Computed values

[DFT-HSE06] potassium vanadium chloride KVCl6 (F-43m), (110)-oriented surface, film thickness 13.6 Å: ionization potential = 8.15 eV
[DFT-HSE06] intermetallic CoAgAl2 (I-4m2), (100)-oriented surface, film thickness 7.3 Å: density of states within about 0.2 eV of the Fermi level = 0.402 states/eV per atom
[DFT-r2SCAN] scandium molybdenum oxide ScMoO2 (R-3m), (10-10)-oriented surface, film thickness 4.4 Å (remark: doubtful): density of states within about 0.2 eV of the Fermi level = 0.258 states/eV per atom
[vdW-DF-cx] delafossite CuInO2 (R-3m), Se substituting for In, 1 in 7: theoretical widest gap near the Fermi level = 0.900 eV, theoretical gap between filled and empty levels = 0.000 eV
[DFT-PBEsol] cesium strontium tin selenide Cs2SrSn2Se4 (C2/m): electron effective mass = 0.32 m_e
[DFT-r2SCAN] barium iridium oxide Ba2IrO4 (I4/mmm): density of states within about 0.4 eV of the Fermi level = 0.460 states/eV per atom
[DFT-PBEsol] calcium zinc arsenide CaZnAs (C2/m), (010)-oriented surface, film thickness 10.5 Å: electron affinity = 3.12 eV
[optB86b-vdW] NbNi4Al5 (P4/mmm): density of states within about 0.2 eV of the Fermi level = 0.386 states/eV per atom
[DFT-r2SCAN] yttrium scandium gallium nitride Y2Sc3GaN6 (C2/m), (100)-oriented surface, film thickness 20.6 Å: electron affinity = 2.36 eV
[SCAN+rVV10] Pt4S3Te5 (P3m1), I_Te defect (site 2 of 5), on 1 of 20 sublattice sites: density of states within about 0.4 eV of the Fermi level = 0.319 states/eV per atom
[r2SCAN+SOC] Rb2WF4Cl2 (C2/m), (010) surface, 9.2 Å film: ionization potential = 2.97 eV
[DFT-PBEsol] cadmium tin telluride CdSn4Te5 (I4/mmm), (001)-oriented surface, film thickness 15.5 Å (remark: doubtful): work function = 4.36 eV
[OFR2] IrRhZnAl (F-43m): density of states within about 0.2 eV of the Fermi level = 0.256 states/eV per atom, mean Fermi velocity = 8.918 10⁵ m/s
[DFT-r2SCAN] BaCo2Ga5 (Immm): volume = 18.6 Å³/atom
[DFT-r2SCAN] B11 TiAu (P4/nmm), Hf_Au defect, on 1 of 16 sublattice sites: lattice constant a = 3.345 Å, lattice constant c = 6.069 Å, mean distance from the doped site to its 14 nearest neighbours = 3.020 Å, change in volume per atom = 0.863 %
[DFT-PBEsol] YScAsTe (R3m), (11-20)-oriented surface, film thickness 4.0 Å: work function = 3.85 eV